Calculated properties

In6Rh4Sc3Zr3 in Amm2, at a pressure of 8 GPa | WC | density of states within about 0.4 eV of the Fermi level 0.572 states/eV per atom
RaO (radium oxide) in P6_3/mmc | PBEsol | shear modulus (Hill average) 26.54 GPa | Young's modulus (Hill average) 70.62 GPa | energy relative to the rocksalt structure -8.69 meV/atom | Poisson's ratio (Hill average) 0.330 | longitudinal speed of sound in a polycrystal 3.380 km/s